Calculated properties

| formula | system | theory | remark | binding energy E_b of the aluminum 2p3/2 level with respect to the vacuum level of the surface without adsorbates (calibrated to one measured line) [eV] |
|---|---|---|---|---|
| non-crystalline Al2O3 carrying 7.2 fluorine atoms per nm² of surface | surface Al atom (bonded to F and 4 O, and to As of the adsorbate; 1.8 Å below the adsorbate-free surface's top heavy atom) beside intact adsorbed AsH3, areal coverage of 0.90 per square nanometer | HSE06 ΔSCF on r2SCAN+rVV10 geometries | its lab check passed, but had no case like this; one small patch, and a learned potential made the glass; the surface is metastable, as it has a lower form; its calibration, in a metal, may not carry over | 81.72 |
| AlN(0001), with three F for every four top Al atoms | surface Al atom (bonded to H and 3 N; 1.9 Å below the adsorbate-free surface's top heavy atom) beside intact adsorbed SiH4, coverage 1.00 per nm² | PBEsol ΔSCF on r2SCAN+rVV10 geometries | its lab check passed, but had no case like this; the slab has an unscreened polarization field; the slab's own field lowers the top's lines by roughly 0.55 eV against the substrate's; its calibration, in a metal, may not carry over; a bond of the surface opens | 80.12 |